Crystal; Space group; Case; Theory; Remark; Vacuum work function [eV]
NiFe; P-6m2; (11-20) surface, 7.4 Å film; optB88-vdW; -; 3.99
NiAsSe; P213; (001) surface, 8.8 Å film; GGA-PBE; -; 4.81
titanium oxide TiO; -; (11-20) surface slab, thickness ~8 Å, Co replacing the outermost Ti atoms; rVV10; -; 4.61
orthorhombic Ni-Ga-Bi compound Ni2GaBi; Pmn2_1; (100) facet, 4.0 Å thick film; LDA; -; 4.59
cubic iron germanide Fe3Ge; Pm-3m; (111) facet, 10.5 Å thick film; r²SCAN; -; 4.70
rhombohedral Pd-Ni compound PdNi4; R-3m; (10-11) facet, 6.6 Å thick film; GGA-PBEsol; -; 4.91
WMoSi4; C2/m; (100) surface, 7.8 Å film; LDA; -; 4.64
B2 GaCo; -; (110) facet, 8.2 Å thick film; GGA-PBEsol; -; 4.94
B2 TiCo; Pm-3m; (110) facet, 8.4 Å thick film; vdW-DF; -; 3.66
tetragonal magnesium manganese nitride MgMnN2; I-42d; (110) facet, 9.6 Å thick film; RPBE; doubtful; 3.55
monoclinic ZrPtS2Te2; Pm; atomically thin sheet, 1-layer; LDA; doubtful; 4.64
orthorhombic sodium cobalt fluoride NaCoF4; Cmmm; (010) facet, 10.7 Å thick film; GGA-PBEsol; -; 7.23
monoclinic strontium lanthanum tantalum arsenide Sr2LaTaAs4; C2/m; (100) facet, 7.1 Å thick film; GGA-PBE; -; 2.03
anti-CdI2-type Ti2O; -; (10-10) facet, 15.5 Å thick film; GGA-PBEsol; -; 3.66
tetragonal zirconium nickel arsenide ZrNi4As2; P4_2/mnm; (001) facet, 5.6 Å thick film; r²SCAN; -; 4.47
orthorhombic Ti-W compound TiW2; Fmmm; (001) facet, 20.0 Å thick film; GGA-PBEsol; -; 5.13